Simulation summary

When Ga2PSb [#160] is calculated with LDA, the volume is 24 Å³ per atom.